Computed values

Compound & Space group & Case & Theory & Remark & Result \\
\hline
SrSnSeTe & Pmm2 & La substituting for Sr, 1 in 8 & DFT (r2SCAN) & - & lattice parameter a 4.490 angstrom; lattice constant b 6.363 angstrom; c lattice constant 4.720 angstrom; mean distance between the dopant and its 6 nearest neighbours 3.173 angstrom; volume change per atom -0.516 % \\
NbW6Mo & P4/mmm & Sc substituting for Nb, 1 in 4 & DFT (r2SCAN) & - & lattice parameter a 4.498 angstrom; c lattice constant 6.369 angstrom; mean distance between the dopant and its 8 nearest neighbours 2.792 angstrom; volume change per atom 0.113 % \\
tetragonal YBiO$_2$F$_2$ & P$\bar{4}$m2, tetragonal & neutral vacancy on the Y sublattice (VY), 24-atom cell & vdW-DF2 & - & total magnetic moment per cell 1 Bohr magnetons; largest single-site spin moment (m$_{max}$) 0.185 Bohr magnetons \\
monoclinic Mn$_2$VS$_4$ (manganese vanadium sulfide) & C2/m, monoclinic & (110)-oriented surface, 9.2 Å film & DFT (r2SCAN) & - & surface energy σ 0.58 J m⁻² \\
HfV8W3 & P3m1 & neutral Hf-on-V antisite (site 1 of 4), 36-atom cell & hybrid DFT (HSE06) & - & near-Fermi-level density of states (DOS, window half-width ≈ 0.4 eV) 0.435 states/eV per atom \\
tetragonal Fe$_7$Ir intermetallic & I4/mmm, tetragonal & (100)-oriented surface, 6.0 Å film & DFT (r2SCAN) & doubtful & DOS spin polarization near E$_F$ -59.06 % \\
monoclinic V$_8$Mo$_3$ intermetallic & C2/m, monoclinic & - & DFT (PBEsol) & - & bulk elastic modulus 218 GPa \\
Ta6NbCo6 & R-3m & (10-11) surface, 4.2 Å film & hybrid DFT (HSE06) & doubtful & E$_{vac}$ − E$_F$ 4.17 eV \\
rhombohedral Co$_3$Zn intermetallic & R$\bar{3}$m, rhombohedral & (11$\bar{2}$0)-oriented surface, 5.0 Å film & SevenNet-l3i5 (machine-learned potential) & - & surface energy σ 2.13 J m⁻² \\
MnFe2PtPd2 & P-1 & - & DFT (r2SCAN) & - & near-Fermi-level density of states (DOS, window half-width ≈ 0.4 eV) 0.586 states/eV per atom; DOS spin polarization near E$_F$ -51.83 %; largest single-site spin moment (m$_{max}$) 3.951 Bohr magnetons \\
orthorhombic CsK$_2$Cl$_3$ (cesium potassium chloride) & Immm, orthorhombic & (010)-oriented surface, 6.6 Å film & vdW-DF-C09 & - & CBM depth below vacuum 0.39 eV \\
PdAu3In & C2/c & Hg substituting for In, 1 in 6 & hybrid DFT (HSE06) & doubtful: it includes the strain energy of another functional's geometry & energy of substitution 0.86 eV \\
HfZr4MoN6 & P3m1 & Pb substituting for Zr (site 1 of 4), 1 in 16 & r²SCAN+SOC & doubtful: it includes the strain energy of another functional's geometry & energy of substitution 6.08 eV \\
monoclinic Ga$_6$Al$_2$P$_4$Sb$_3$As & Cm, monoclinic & - & DFT (r2SCAN) & - & electron band mass 0.17 m₀ \\
hexagonal Hf$_4$CrN$_3$ (hafnium chromium nitride) & P6$_3$/mmc, hexagonal & substitutional C impurity at the N site (CN) (site 2 of 2), 16.7% C & rMGGAC & doubtful & total magnetic moment per cell 5.298 Bohr magnetons \\
HfZr2TiN4 & P3m1 & (11-20) surface, 4.6 Å film & rev-vdW-DF2 & - & near-Fermi-level density of states (DOS, window half-width ≈ 0.2 eV) 0.644 states/eV per atom \\